Computed values

formula, symmetry, system, method, remark, ionization potential [eV], lab value
(110) cubic AlP surface, -, 3.9 Å thick film, PBE, -, 6.05, -
ordered GaSe0.5S0.5, -, atomically thin sheet, LDA, doubtful, 6.21, -
(11-20) delafossite LaCuO2 surface, -, 9.5 Å thick film, PBE, -, 3.40, -
HfSnS4, C2/m, "atomically thin sheet, thickness 1 layer", PBE+D3(BJ), -, 6.53, -
rock-salt BaTe, Fm-3m, "(110) surface, 14.7 Å film", PBE, -, 3.70, "BaTe (cubic, Fm-3m): ionisation energy 4.8 eV (298 K, photoelectric threshold)"
(110) zinc-blende InSb surface, -, 13.8 Å thick film, PBEsol, -, 4.53, "ionisation energy 4.77 eV (single crystal, (110) face, 300 K, p-type, 5e14 cm-3, photoelectric emission)"
InS, C2/m, "atomically thin sheet, layer count 2", HSE06@PBE, -, 6.25, -
(11-20) ordered Sc0.75Al0.25N surface, R-3m, 6.3 Å thick film, SCAN, -, 3.86, -
Ge2CO2, I-4m2, "atomically thin sheet, thickness 1 layer", LAK, -, 8.02, -
Ba2ZnO3, C2/c, "(001) surface, 6.2 Å film", LDA, -, 3.73, -
(110) zinc-blende Sn0.5Ge0.5 surface, -, 8.8 Å thick hydrogen-passivated film, PBEsol, -, 4.52, -
(010) ordered PbS0.6Se0.4 surface, Immm, 12.2 Å thick film, PW91, -, 4.51, -
CsI, -, "film with its surfaces parallel to the (110) planes, ~10 Å thick, outermost Cs replaced by K", PBE, -, 5.20, -
PtS2, P-3m1, "atomically thin sheet, layer count 3", r2SCAN, -, 5.61, -
(11-20) ferroelectric LiTaO3 surface, R3c, 10.4 Å thick film, r2SCAN+D3(BJ)-ATM, -, 7.24, -
(11-20) K4BePAs surface, R3m, 8.5 Å thick film, PBE, -, 2.72, -